DFT results

Q: What does r2SCAN give for La6WO12 in R-3?
A: The ΔH_f is -3.50 eV atom⁻¹.
In the lab, La6WO12 (phase not stated) shows a formation enthalpy of -6412 kJ/mol.

Task: estimate the r2SCAN+U result for Sr3CoO5 in I4/mcm.
Answer: ΔH_f -2.43 eV atom⁻¹

Task: estimate the r2SCAN+rVV10 result for BaSrMgAs2 in Cmc21.
Answer: ΔH_f -1.30 eV atom⁻¹

Q: What does r2SCAN give for BaSrSi4O4N4 in P1?
A: The ΔH_f is -2.29 eV atom⁻¹.

Q: What does r2SCAN+U give for Co2(OH)3Cl in C2/m?
A: The ΔH_f is -1.21 eV atom⁻¹.

Task: estimate the r2SCAN result for Ba3Cr2S6 in R-3c.
Answer: ΔH_f -1.80 eV atom⁻¹

Task: estimate the r2SCAN+U result for tavorite-type Fe(SO4)(OH).
Answer: ΔH_f -1.54 eV atom⁻¹

Task: estimate the r2SCAN+U result for BaV8O16 in P-1.
Answer: ΔH_f -2.60 eV atom⁻¹